Computed values

With GGA-PBE, we obtain for rhombohedral magnesium germanium nitride(10-10) surface (No. 166) (d_slab = 4.3 Å) a work function of 4.76 eV.
With GGA-PBE, we obtain for L12 trinickel silicide an average Fermi velocity of 1.661 10⁵ m/s.
Calculations on hexagonal Pt2CdSn (No. 187) with GGA-PBE yield an enthalpy of formation of -0.39 eV/atom.
With GGA-PBEsol, we obtain for delafossite copper indium oxide(11-20) surface (d_slab = 6.6 Å) an EA of 4.37 eV.
With HSE06@PBE, we obtain for monoclinic zirconium orthogermanate(100) surface (No. 12) (d_slab = 5.6 Å) a calculated E_g of 5.32 eV.
Calculations on orthorhombic La4N2S3(100) surface (No. 58) (d_slab = 10.2 Å) with LDA (remark: doubtful: the cells may differ in a second way, such as a distortion that only some of them made, so their differences needn't come from the stated change) yield an ionisation energy of 4.43 eV.
Calculations on rhombohedral V2CSi(11-20) surface (No. 166) (d_slab = 5.7 Å) with GGA-PBEsol yield a work function of 3.93 eV.
With GGA-PBE, we obtain for a film with its surfaces parallel to the (100) planes of aluminium antimonide (approx. thickness 14 Å, P instead of the outermost Sb) an average nearest-neighbor distance of 2.648 Å, a distance between the outermost atomic planes of 9.801 Å and a nearest-neighbour distance from a substitution site to the rest of the slab of 2.492 Å.
With GGA-PBEsol, we obtain for Sb substituting for Ge (site 2 of 5) in SiGe5N8 (Pm) (10% Sb) (remark: doubtful: the cells may be in different spin or electronic states, so their differences needn't come from the stated change) a calculated width of the largest electronic gap close to E_F of 1.542 eV and a calculated energy separation between the highest filled and lowest empty states of 0.000 eV.
With GGA-PBEsol, we obtain for orthorhombic GaAl2P2As(010) surface (No. 44) (d_slab = 17.8 Å) an EA of 4.39 eV.
Calculations on a neutral cobalt vacancy in tetragonal Nb4CoP (No. 124) (24-atom simulation cell, with respect to the elemental phases) with GGA-PBE yield a ΔE_f of 2.67 eV.
Calculations on tetragonal tungsten monoboride(110) surface (d_slab = 4.4 Å) with rev-vdW-DF2 (remark: doubtful: it includes the strain energy of another functional's geometry) yield an E_surf of 2.78 J/m^2.
With SCAN, we obtain for monoclinic TiNbVTaO8 (No. 6) a magnetization M of 0.25 μB per atom.
With MS2, we obtain for orthorhombic RuPt2 (No. 71) an electronic density of states near the Fermi level (within about 0.4 eV) of 1.326 states/eV per atom.
With GGA-PBEsol, we obtain for orthorhombic HfTaNbC3(010) surface (No. 44) (d_slab = 6.7 Å) an E_surf of 1.76 J/m^2.
With PET-OMat-S (machine-learned potential), we obtain for a neutral silicon vacancy (next to 3 Ge and 1 Si) in trigonal Si3GeSn2 (No. 156) (24-atom simulation cell, with respect to the elemental phases) a ΔE_f of 1.70 eV.
With GGA-PBE, we obtain for tetragonal strontium iron arsenide(101) surface (No. 139) (d_slab = 7.5 Å) (remark: doubtful) an average nearest-neighbor distance of 2.455 Å, a distance between the top and bottom atomic planes of the slab of 5.744 Å and a minimum distance between any two atoms of 2.248 Å.
With GGA-PBE, we obtain for a neutral silicon vacancy (next to 3 Ge and 1 Si) in rhombohedral ordered Ge0.25Si0.75 (No. 160) (supercell of 28 atoms) an average outward breathing displacement of the defect's nearest neighbours of -0.244 Å and a maximum host-atom displacement of 0.320 Å.
With GGA-PBEsol, we obtain for orthorhombic Fe2Co(010) surface (No. 69) (d_slab = 4.0 Å) an electronic density of states near the Fermi level (within about 0.2 eV) of 0.913 states/eV per atom, a near-E_F spin polarization of -47.33 % and a maximum site-projected spin moment of 2.641 μ_B.
With r²SCAN, we obtain for trigonal In3NP2(11-20) surface (No. 156) (d_slab = 5.9 Å) an EA of 4.43 eV.
Calculations on tetragonal CaBe2Ge2(100) surface (No. 129) (d_slab = 7.9 Å) with RPBE+D3 (remark: doubtful: it includes the strain energy of another functional's geometry) yield an E_surf of 1.10 J/m^2.
Calculations on the (010) surface of cotunnite-type CaH2 (Pnma) (8.8 Å film) with SCAN (remark: doubtful: it includes the strain energy of another functional's geometry) yield an E_surf of 0.75 J/m^2.
With HSE06, we obtain for the (11-20) surface of CdHgTe2 (R3m) (9.2 Å film) a calculated direct gap E_g,dir of 1.645 eV.
With PET-OMat-S (machine-learned potential), we obtain for orthorhombic Co2Cu3 (No. 71) an enthalpy of formation of 0.16 eV/atom.